Calculated properties

r²SCAN+rVV10 gives H-adsorbed Ir(111) (θ = 1.3 H/nm², initially adsorbate-free surface) (0.76 nm² surface cell) a Q_Bader (mean) of added H bound to 1 Ir of -0.06 e and a r(H-Ir), average bond length for added H atoms bonded to 1 Ir of 1.585 Å.
LAK + Boltzmann transport with a constant mean free path gives YCoGe2 (Cmcm) (r2SCAN structure, axes c < a < b) (remark: the same calculation in r2SCAN missed its lab check; so anisotropic that a polycrystal's value can lie far from the mean) an apparent carrier density 1/(e·abs(⟨RH⟩)) at 295 K of 3.96 ×10²² cm⁻³ and a Hall mobility per nm of mean free path at 295 K of 1.15 cm²/Vs.
HSE06-D3(BJ)//r²SCAN+rVV10 predicts that the etch step *InF + HCl(g) → *InF-Cl + H (on 1 O) (HCl splitting its H-Cl bond) on fluorinated C-type (bixbyite) In₂O₃(111) with 3.4 μ-F per nm² (at a site with one In that starts bonded to O at 2.15, O at 2.16, O at 2.20, O at 2.25, O at 2.27 and F at 2.28 Å, 1.78 nm² cell) (remark: not checked against measurements; other bonds change too; the product isn't quite the equation's) has a product energy relative to the separated reactants of -1.50 eV.
HSE06 predicts that a pair made of a Si atom occupying an Al lattice site and an O-site vacancy in alpha-aluminum(III) oxide (R3̄c) (lowest-energy configuration for each charge state) (remark: not checked against measurements) has a (+1/-1) charge transition level above the VBM at -1.5% hydrostatic volume change of 6.438 eV, a (+1/-1) charge transition level above the VBM at +1.5% hydrostatic volume change of 6.190 eV, an ε(+1/-1) − E_VBM at -2% biaxial (001) strain of 6.465 eV, an ε(+1/-1) − E_VBM at +2% biaxial (001) strain of 5.896 eV, an ε(+1/-1) − E_VBM for the lowest-energy orientation under [100] uniaxial stress at -1% strain of 6.290 eV and an ε(+1/-1) − E_VBM for the lowest-energy orientation under [100] uniaxial stress at +1% strain of 6.187 eV.